Calculated properties

Within DFT (PBEsol), the band of the Si-H stretch of SiH bonded to three Si (4 modes per cell) beside the reacting site before the step SiCl4(g) → SiCl3* + Cl* (at two bonded surface atoms (bare Si and bare Si)) on otherwise H-covered Si(110) (1.3 nm² cell) is found to have an intensity-weighted centroid of the harmonic frequencies of 2082 1/cm.